RbGaSbH in P3m1
functional: r2SCAN
volume: 26 Å³ per atom

LiSi2As3 in Imm2
functional: rMS-RPBEl
volume: 22 Å³ per atom

BeCd3S2Te2 in Pm
functional: PBEsol
volume: 26 Å³ per atom

intermetallic FePt2 in I4/mmm
functional: r2SCAN
volume: 14 Å³ per atom